tetragonal Zr4NO [#109]
functional: HSE
remark: doubtful: the average over energy may be far from the value at the Fermi level itself, and can even change the other way
electronic DOS in a window of about ±0.4 eV centered on the Fermi energy: 0.349 states/eV per atom

orthorhombic RuYbS3 [#62]
functional: HSE
remark: doubtful: the cells may be in different spin or electronic states, so their differences needn't come from the stated change
electronic DOS in a window of about ±0.4 eV centered on the Fermi energy: 0.782 states/eV per atom

tetragonal CrN (chromium(III) nitride) [#139], (110)-plane biaxial strain: -2%
functional: GGA-PBEsol
electronic DOS in a window of about ±0.4 eV centered on the Fermi energy: 0.790 states/eV per atom
maximum local spin moment: 1.965 Bohr magnetons
energy relative to the unstrained structure: 16.36 meV/atom
avg. in-plane stress (+ = tension): -15.28 GPa
lab value: unstrained CrN (NaCl type): ordered moment 2.4 μB (for Cr, low temperature, neutron diffraction)

tetragonal Al2PtRh2IrMn2 [#115], P-4m2-ordered, unlike-pair fraction 100%
functional: GGA-PBEsol
electronic DOS in a window of about ±0.4 eV centered on the Fermi energy: 0.399 states/eV per atom
spin polarization around the Fermi energy: 44.85 %
maximum local spin moment: 3.598 Bohr magnetons

trigonal Co2BiF9 [#150]
functional: MS0
electronic DOS in a window of about ±0.4 eV centered on the Fermi energy: 0.560 states/eV per atom
spin polarization around the Fermi energy: -80.07 %
maximum local spin moment: 3.205 Bohr magnetons

trigonal Sn2Nb2S7Se [#156], P = 1 GPa
functional: HSE
electronic DOS in a window of about ±0.4 eV centered on the Fermi energy: 0.290 states/eV per atom

tetragonal Cu3Cr [#139]
functional: LDA
electronic DOS in a window of about ±0.4 eV centered on the Fermi energy: 0.451 states/eV per atom
Hill-averaged shear modulus GH: 74.46 GPa
E_Hill: 195.2 GPa
maximum zone-centre vibrational frequency of the computational cell: 284.2 cm-1
maximum local spin moment: 2.848 Bohr magnetons
MAE (positive for easy axis): -0.011 meV/atom

Nb3HfO8 [Pmmm], +2% uniaxial strain along [100]
functional: LAK
electronic DOS in a window of about ±0.4 eV centered on the Fermi energy: 0.466 states/eV per atom